Simulation summary

- the product complex of the gas-phase reaction Al(CH3CH(CH3)O)(CH3)2 + Si(OOH)(OSiH3)3 → Al(OOSi(OSiH3)3)(CH3)2 + CH3CH(CH3)OH, singlet; second reactant: a molecular model of a hydroperoxide; surface modeled: silica: PW6B95-D3(BJ)//ωB97X-D3(BJ) (remark: not checked against measurements) enthalpy relative to the separated reactants at 298 K -130.6 kJ mol⁻¹
- the reactant complex of the gas-phase reaction RuCp2 + C6H5OH → Ru(OC6H5)Cp + CpH, singlet; second reactant: a molecular model of a phenolic hydroxyl; surface modeled: an oxidised carbon mask, or a resist: PW6B95-D3(BJ)//ωB97X-D3(BJ) (remark: not checked against measurements) enthalpy relative to the separated reactants at 298 K -31.4 kJ mol⁻¹